F-for-H exchanged 4H-SiC(000$\bar{1}$) (9.2 per nm²) starting from one H on every top C (0.98 nm² slab cell) was studied in RPBE//r2SCAN+rVV10 (remark: a rebuilt layer, which a real surface needn't reach; on the hexagonally stacked one of this polytype's two terraces; r2SCAN+rVV10 missed its lab check on level shifts; this coverage is unstable against its neighbours, or a lower structure was missed), where its change in vacuum level on surface modification, aligned to the potential in the slab interior equals 3.61 eV.

SiO$_2$(0001) α-quartz surface bearing 9.7 F atoms per square nanometre, after each of 2.8 O atoms per square nanometre was swapped for 2 F atoms (1.44 nm² slab cell) was studied in HSE06//r2SCAN+rVV10, where its change in vacuum level on surface modification, aligned to the potential in the slab interior equals 0.04 eV.

initially bare α-Al2O3(1-102), after replacing 12.3 O per nm² by S (1.22 nm² slab cell) was studied in rev-vdW-DF2//r2SCAN+rVV10 (remark: a rebuilt layer, which a real surface needn't reach), where its change in vacuum level on surface modification, aligned to the potential in the slab interior equals 1.80 eV.

a hydroxyl-terminated MgO(111) slab (13.1 bridging OH/nm²) that has adsorbed 8.7 HCl/nm² (0.92 nm² slab cell) was studied in RPBE//r2SCAN+rVV10 (remark: a rebuilt layer, which a real surface needn't reach), where its change in vacuum level on surface modification, aligned to the potential in the slab interior equals 3.99 eV.